## Zn_Al near the a-Al₂O₃/a-InGaZn₄O₇ interface, layer: amorphous Al₂O₃, distance from interface 1: 0.9 Å, bonded atoms: 4 O
HSE06 hybrid DFT results
remark: one site in one model; the glass itself may hold the carrier; this method missed its lab check
Et − Ev (0/-1), a-InGaZn₄O₇: 0.63 eV
Ec − E(0/-1), amorphous InGaZn₄O₇: 1.84 eV
Et − Ev (0/-1), a-Al₂O₃: 0.53 eV
Ec − E(0/-1), amorphous Al₂O₃: 4.91 eV

## O_i near the a-HfO₂/a-InGaZn₄O₇ interface, 0.5 Å into the amorphous InGaZn4O7 from interface 1, bonded to 1 Ga + 1 Hf + 1 O at charge 0, bonded to 1 Ga + 1 Hf + 2 Zn at charge -2
HSE06 hybrid DFT results
remark: one site in one model; the glass itself may hold the carrier; this method missed its lab check
Et − Ev (0/-2), a-InGaZn₄O₇: 1.96 eV
Ec − E(0/-2), amorphous InGaZn₄O₇: 0.51 eV
Et − Ev (0/-2), a-HfO₂: 1.66 eV
Ec − E(0/-2), amorphous HfO₂: 3.89 eV